r²SCAN on HSE06 geometries run on cubic BN [F-43m, no. 216], V_N–O_N center, charge +1, spin 1/2, about Cs symmetry, nucleus: B with 3 N at 1.54 to 1.61 Å and 1 B at 1.93 Å, 1.93 Å from the atom with the most spin (remark: this charge is never the stable one; in a test radical the isotropic part was over 25% off the all-electron value) finished: isotropic component of the boron-11 hyperfine interaction = 103 MHz, b(¹¹B) (A∥ = a + 2b) = 15.5 MHz